First-principles data

PBE predicts that hexagonal Cu6GaBi (P-6m2) (+0.5% (0001) biaxial strain) has a DOS within ~0.2 eV of E_F of 0.306 states/eV per atom and a direction-averaged in-plane stress σ_ip (positive for tension) of 0.469 GPa.